rev-vdW-DF2 run on reaction Ru(C6H6)(chd)* → Ru(chd)* + C6H6* on Ru(0001) precovered with 7.5 H per nm², 1.59 nm² cell, chd: 1,3-cyclohexadiene (remark: this method missed its lab check on clean surfaces' barriers; the path may rise further; any barrier to entering the layer is left out; only an estimate, as no saddle converged) finished: energy of the activated complex relative to the reactant in the gas phase = -0.63 eV
r2SCAN+rVV10//rev-vdW-DF2 run on surface reaction Si2H6_ads → SiH3SiH2_ads + H_ads on Mo(110) with 10.7 × 10¹⁴ cm⁻² of preadsorbed F, surface cell area 1.12 nm² (remark: the same calculation in rev-vdW-DF2 missed its lab check on clean surfaces' barriers; the layer has a lower arrangement that the search missed; any barrier to entering the layer is left out) finished: energy of the activated complex relative to the reactant in the gas phase = -0.68 eV